the reaction Rh(CH2CHCHCH2)(Cp)* + O* → Rh(Cp)* + CH2CHCHCH2O* on Rh(211)
functional: harmonic transition-state theory on rev-vdW-DF2
remark: this method missed its lab check on barriers; an adsorbate's ring lies on the surface, and has nearly left its metal; the path may rise further; a much lower path may exist; only an estimate, as no saddle converged
log10 k$_{b}$ (s⁻¹ per site, unit coverages) at 300 °C: -7.6

reaction Ru(C6H6)(tmm)* + O* → Ru(cyclo[CCHCHCHCHCH])(tmm)* + OH* on Ru(0001), tmm: trimethylenemethane
functional: harmonic transition-state theory on rev-vdW-DF2
remark: this method missed its lab check on barriers; an adsorbate's ring lies on the surface, and has nearly left its metal
log10 k$_{b}$ (s⁻¹ per site, unit coverages) at 300 °C: -21.8

reaction step from WOF$_{4}$* and Si(CH$_{3}$)$_{3}$* to WOF$_{3}$* and SiF(CH$_{3}$)$_{3}$* on the W(110) facet
functional: harmonic transition-state theory on rev-vdW-DF2
remark: this method missed its lab check on barriers; the path may rise further; only an estimate, as no saddle converged; further bonds break past the saddle
log10 k$_{b}$ (s⁻¹ per site, unit coverages) at 300 °C: -0.7

reaction SiH3CH3* → CH3* + SiH3* on Ru/Si-terminated CsCl-type RuSi(110) precovered with 6.2 CO per nm², supercell area of 0.97 nm²
functional: harmonic transition-state theory on rev-vdW-DF2
remark: this method missed its lab check on clean surfaces' barriers; the surface itself rearranges
log10 k$_{b}$ (s⁻¹ per site, unit coverages) at 300 °C: 0.4
log10 of the reactive sticking probability at 300 °C, assuming no blocking by the layer: -8.6

ligand detachment from adsorbed Ir(cyclo[C(CH$_{2}$CH$_{2}$)CHCHCHCH])(cod) to form Ir(cod)* and cyclo[C(CH$_{2}$CH$_{2}$)CHCHCHCH]* on Ir(100), cod: 1,5-cyclooctadiene
functional: harmonic transition-state theory on r²SCAN+rVV10//rev-vdW-DF2
remark: the same calculation in rev-vdW-DF2 missed its lab check on barriers; close to its periodic image, so may depend on the cell's size; the barrier may be far too high, as the path may not begin at the reactant's lowest pose; no saddle, as the path falls straight to the products
log10 k$_{b}$ (s⁻¹ per site, unit coverages) at 300 °C: -2.5

elementary step SiH$_{3}$SiH$_{2}$SiH$_{2}$* → SiH$_{2}$SiH$_{2}$* + SiH$_{3}$* over (Ni,Si)-terminated NiSi(010) indexed with b < a < c
functional: harmonic transition-state theory on r²SCAN+rVV10//rev-vdW-DF2
remark: the same calculation in rev-vdW-DF2 missed its lab check on barriers; a pose with a barely broken bond is lower
log10 k$_{b}$ (s⁻¹ per site, unit coverages) at 300 °C: 4.2

dissociation of adsorbed HCOOH to adsorbed HCO and OH on the Mo(321) surface with (CH$_{3}$)$_{3}$CN preadsorbed at a coverage of 3.0 nm⁻², supercell area of 1.67 nm²
functional: harmonic transition-state theory on rev-vdW-DF2
remark: this method missed its lab check on clean surfaces' barriers; the layer has a lower arrangement that the search missed; counts from the reactant's rearranged layer; the top may be too high, as its layer is in a higher form than the reactant's; the search may have missed a lower arrangement of the layer
log10 k$_{b}$ (s⁻¹ per site, unit coverages) at 300 °C: -7.1

SiHCl$_{3}$* → SiHCl$_{2}$* + Cl* on δ-Ni$_{2}$Si(100) (axes b < a < c), Ni termination, 22.9 Ni per nm² precoverage, supercell area of 1.05 nm²
functional: harmonic transition-state theory on RPBE//rev-vdW-DF2
remark: the saddle is mainly another motion than the bond's breaking
log10 k$_{b}$ (s⁻¹ per site, unit coverages) at 300 °C: -8.5
log10 of the reactive sticking probability at 300 °C: -8.0